Simulation summary

Task: estimate the PBE+D3(BJ) result for orthorhombic Ta2NiS5 (tantalum nickel sulfide) (Cmcm).
Answer: theoretical ε(lowest unoccupied) − ε(highest occupied) 0.000 eV